First-principles data

At the r²SCAN+rVV10//rev-vdW-DF2 level, BH₃* → BH₂* + H* on Ir(111) with 2.5 Me-amd per nm² (1.61 nm² cell, Me-amd: N,N'-dimethylacetamidinate) (remark: the same calculation in rev-vdW-DF2 missed its lab check on clean surfaces' barriers; no saddle was found on the path; further bonds break past the saddle) shows a peak energy of the proposed reaction pathway with respect to the adsorbed reactant of 0.00 eV and a proposed-path E_max relative to infinitely separated product adsorbates of 0.04 eV. According to rev-vdW-DF2, the Rh(211) surface step HCOOH(a) → COOH(a) + H(a) (1.7 MeCp/nm² preadsorbed) (1.78 nm² cell) (remark: this method missed its lab check on clean surfaces' barriers; the layer has a lower arrangement that the search missed; no saddle, as the path falls straight to the products) has a peak energy of the proposed reaction pathway with respect to the adsorbed reactant of 0.07 eV and a proposed-path E_max relative to infinitely separated product adsorbates of 0.81 eV.